At the hybrid DFT (HSE06) level, ordered Cd0.75Hg0.25SbAs (R3m) (+4.5% biaxial strain in the (0001) plane) shows a mean density of states in a window of roughly ±0.4 eV centred on E_F of 0.305 states/eV per atom and a mean in-plane stress (negative in compression) of 2.360 GPa.

According to AM05, V6SnGe (Pm-3) has a mean density of states in a window of roughly ±0.4 eV centred on E_F of 1.300 states/eV per atom and a V3Sn–V3Ge mixing energy (Pm-3n endmembers as reference) of 15.35 meV atom⁻¹.

According to DFT (r2SCAN), ordered ZrTe0.75S0.25 (Pm) has a mean density of states in a window of roughly ±0.4 eV centred on E_F of 0.415 states/eV per atom and a highest Γ-point phonon frequency of the simulation cell of 272.0 1/cm.

According to DFT (r2SCAN), Mn2PtNi9 (P-3m1) has a mean density of states in a window of roughly ±0.4 eV centred on E_F of 0.799 states/eV per atom, a spin polarisation of the electronic states near the Fermi level of -56.07 %, a highest Γ-point phonon frequency of the simulation cell of 278.1 1/cm, a largest local magnetic moment (spin contribution) of 3.728 μ_B and a MnNi3–PtNi3 mixing energy (Pm-3m endmembers as reference) of 15.00 meV atom⁻¹.

At the SCAN level, A15 Mo3Ga shows a mean density of states in a window of roughly ±0.4 eV centred on E_F of 0.418 states/eV per atom.

According to optB88-vdW, K2AuBr3Cl (Amm2) (remark: doubtful: a missing or small moment may come from starting with too little spin, or none) has a mean density of states in a window of roughly ±0.4 eV centred on E_F of 0.308 states/eV per atom.

At the DFT-PBEsol level, Nb5TiCN5 (P3m1) shows a mean density of states in a window of roughly ±0.4 eV centred on E_F of 0.419 states/eV per atom, an isotropic shear modulus μ (Hill approximation) of 197.1 GPa, a Young's modulus (Voigt–Reuss–Hill average) of 489.6 GPa, an elastic stiffness coefficient c11 of 569.0 GPa, an elastic stiffness coefficient c12 of 200.7 GPa and an elastic stiffness coefficient c13 of 130.1 GPa.

According to DFT-PBEsol, ordered MnAl0.75In0.25 (I4/mmm) has a mean density of states in a window of roughly ±0.4 eV centred on E_F of 0.597 states/eV per atom, a spin polarisation of the electronic states near the Fermi level of -40.49 %, an isotropic shear modulus μ (Hill approximation) of 80.28 GPa, a Young's modulus (Voigt–Reuss–Hill average) of 201.3 GPa, a highest Γ-point phonon frequency of the simulation cell of 351.9 1/cm and a largest local magnetic moment (spin contribution) of 2.445 μ_B.

At the DFT (LDA) level, ordered Sn0.4Si0.5Ge0.1 (Imm2) shows a mean density of states in a window of roughly ±0.4 eV centred on E_F of 0.106 states/eV per atom.

According to vdW-DF-cx, NbRu2RhAl2 (P2/m) has a mean density of states in a window of roughly ±0.4 eV centred on E_F of 0.260 states/eV per atom.

At the DFT (r2SCAN) level, InGaSb (P63/mmc) shows a mean density of states in a window of roughly ±0.4 eV centred on E_F of 0.353 states/eV per atom and a highest Γ-point phonon frequency of the simulation cell of 113.2 1/cm.

According to DFT-PBEsol, NbW3Mo6 (Amm2) (remark: doubtful: it relaxed to a cell whose proportions differ from the given one's by over 8%) has a mean density of states in a window of roughly ±0.4 eV centred on E_F of 0.529 states/eV per atom, an isotropic shear modulus μ (Hill approximation) of 130.2 GPa, a Young's modulus (Voigt–Reuss–Hill average) of 338.7 GPa, a highest Γ-point phonon frequency of the simulation cell of 270.4 1/cm, a W2Mo3–Nb2Mo3 mixing energy (I4/mmm endmembers as reference) of -10.16 meV atom⁻¹ and a ν_VRH of 0.301.